Simulation summary

Na2Au2Zn in No. 139, wavelength: 633, thickness: 10
functional: GGA-PBEsol
lowest of the three principal plasma energies: 4.91 eV
intermediate-to-maximum principal plasma frequency ratio: 0.53
reflectance at 633 nm: 63 %
quasi-static Q_LSPR (−ε1/ε2) at 633 nm: 9.82
lightness in CIE L*a*b* colour space: 67
a* (+ red, − green): 15

RhB in F-43m
functional: r2SCAN+rVV10
mean atomic volume: 12.4 Å³/atom

In6SnO7(OH)7 in No. 1
functional: r²SCAN
remark: without spin-orbit coupling
theoretical bandgap: 0.07 eV

La3B15H2 in No. 139
functional: r²SCAN
net spin moment: 0.00 Bohr magnetons per atom

LaThSbTe in No. 160, spin-orbit: if heavy
functional: Ziman's formula (on r2SCAN's electron-phonon coupling, with PBEsol's spin-orbit correction)
phonon-limited TCR at 300 K (r2SCAN, including any SOC correction): 0.341 % per K

Ga2SnTe in No. 122
functional: r2SCAN+rVV10
net spin moment: 0.00 Bohr magnetons per atom

vanadium disilicide in No. 22, spin-orbit: if heavy
functional: linear response in r2SCAN
EPC constant λ: 0.27

NiAs-type IrSn in No. 194
functional: G0W0@r2SCAN
inelastic lifetime τ of 2 eV electrons in the G0W0 approximation: 9.8 fs
G0W0 electron inelastic scattering length at 2 eV: 9.4 nm
G0W0 electron inelastic scattering length at 5 eV: 2.8 nm
τh at 2 eV (G₀W₀): 5.4 fs
hot-hole inelastic mean free path λh at 2 eV from one-shot GW: 1.7 nm

CrZrV2O6 in No. 146
functional: r2SCAN, quasi-harmonic to first order
mean linear thermal expansion coefficient at 300 K from r2SCAN: 5.0 ×10⁻⁶ K⁻¹
r2SCAN average linear TEC in the range 300–1000 K: 6.5 ×10⁻⁶ K⁻¹
r2SCAN Grüneisen parameter γ at 300 K: 1.03
thermal pressure coefficient αK_T at 300 K calculated with r²SCAN: 3.02 MPa/K

HfZrNi2InBi in No. 160, temperature: 300
functional: Boltzmann equation in PET-MAD, on a structure that the potential relaxed and DFT didn't
coherence (tunnelling) conductivity normalised to total κL at 300 K (BTE, MLIP force constants): 1.00 %
MLIP-BTE ratio of four-phonon to total scattering for heat-conducting modes at T = 300 K: 4.0 %
Λ50 at 300 K (phonon BTE, MLIP): 52.1 nm
lattice contribution to the a-axis thermal conductivity at 300 K (MLFF + BTE): 8.65 W/m-K
κL along b at 300 K (BTE, MLIP): 8.65 W/m-K
c-axis phonon thermal conductivity κph at T = 300 K (Boltzmann transport equation, MLFF): 8.01 W/m-K

Be2ZrO4 in Pba2
functional: r²SCAN
mass per unit volume: 4.73 g/cm3
E_hull (compound itself excluded from the hull): 166 meV/atom

TaIr in No. 63, spin-orbit: if heavy
functional: the bands' velocities (r2SCAN, with PBEsol's spin-orbit correction)
ħω_p (r²SCAN): 3.71 eV

NiAl9 in No. 123, (102) face, spin polarization neglected
functional: r²SCAN
surface energy per unit area: 1.24 J m⁻²

La4PtCTe2 in No. 166
functional: r²SCAN
K0: 68 GPa

BaThTe3 in No. 62
functional: r2SCANh
formation energy per atom: -1.79 eV atom⁻¹

Li2AgCu3O6 in No. 12
functional: r2SCAN+U
formation energy per atom: -0.98 eV atom⁻¹

NaBiTeSe in No. 160
functional: r2SCAN+rVV10
mean atomic volume: 29.2 Å³/atom

LaTiSbO6 in P312
functional: r²SCAN
mean atomic volume: 13.6 Å³/atom

Li3PbSb3Te7 in No. 146
functional: r²SCAN
elastic shear modulus: 14 GPa
Young's modulus: 35 GPa

KTaWSi4N8 in Pmm2, temperature: 300
functional: r²SCAN
lattice thermal conductivity along the most conductive direction at 300 K (BTE, r2SCAN): 73.05 W/m-K
mean κ_lat at 300 K with no phonon–isotope scattering (r2SCAN phonon BTE): 52.94 W/m-K
fractional four-phonon contribution to the inverse lifetime of heat-carrying phonons at 300 K from Boltzmann transport theory at the r2SCAN level: 4.9 %
phonon mean free path at which the normalized cumulative κL reaches 0.5 (BTE with r2SCAN, T = 300 K): 67.4 nm
lattice contribution to the thermal conductivity along a at 300 K (Boltzmann transport, r2SCAN functional): 1.98 W/m-K
b-axis lattice thermal conductivity at 300 K from the Boltzmann transport equation with r2SCAN: 73.05 W/m-K

TiWC2 in No. 194, spin-orbit: if heavy
functional: the Boltzmann equation for a metal (r2SCAN, scaled by Ziman's formula, with PBEsol's spin-orbit correction)
r2SCAN Ziman electron-phonon resistivity at 77 K, SOC-corrected where applicable: 2.32 micro-ohm cm

CoGa4Al in No. 140
functional: r2SCAN, quasi-harmonic to first order
mean linear thermal expansion coefficient at 300 K from r2SCAN: 16.0 ×10⁻⁶ K⁻¹
r2SCAN average linear TEC in the range 300–1000 K: 16.6 ×10⁻⁶ K⁻¹
r2SCAN Grüneisen parameter γ at 300 K: 1.84
thermal pressure coefficient αK_T at 300 K calculated with r²SCAN: 4.69 MPa/K

CuCdSi3Sb5 in No. 1, temperature: 300
functional: r2SCAN+rVV10
κL along c at 300 K (r2SCAN-BTE): 8.21 W/m-K

chalcopyrite ZnGeSb2 in I-42d
functional: G0W0@r2SCAN (with r2SCAN's spin-orbit coupling added)
theoretical min. direct gap (G0W0, incl. SOC): 0.28 eV
theoretical minimum direct gap minus fundamental gap from G0W0 with spin-orbit coupling: 0.00 eV

Ag2Ga2Te3Se in No. 5
functional: r2SCAN+rVV10
theoretical bandgap: 0.77 eV

In3GaS4 in P21/m
functional: r2SCAN+rVV10
mean atomic volume: 23.0 Å³/atom

Be2ScTaO6 in No. 148
functional: r²SCAN
K0: 205 GPa

ZrGeSb in No. 129, spin-orbit: if heavy
functional: the Boltzmann equation for a metal (r2SCAN, scaled by Ziman's formula, with PBEsol's spin-orbit correction)
r2SCAN Ziman electron-phonon resistivity at 77 K, SOC-corrected where applicable: 3.71 micro-ohm cm

WMo3As8Te8 in P3m1, (11-20) surface
functional: r2SCAN+rVV10
remark: perhaps lowered by a distortion
surface energy per unit area: 0.96 J m⁻²

Be2SeS in No. 122, temperature: 300
functional: Boltzmann equation in the hybrid HSE06
directionally averaged HSE06 κL at 300 K: 60.0 W/m-K
LTC in the most thermally resistive direction at 300 K from the phonon Boltzmann equation at the HSE06 level: 57.12 W/m-K
ratio of largest to smallest principal lattice thermal conductivity at 300 K from the phonon Boltzmann equation at the HSE06 level: 1.14
average fractional linewidth Γ/ω at T = 300 K from the HSE06 phonon BTE: 0.27 %
off-diagonal fraction κOD/κL at 300 K from phonon Boltzmann transport at the HSE06 level: 0.28 %

Ru2InGa4Al in No. 58
functional: HSE
theoretical minimum vertical gap between the valence and conduction bands: 0.81 eV

Pt2Ga2O7 in No. 12, (100) face
functional: r²SCAN
surface energy per unit area: 1.16 J m⁻²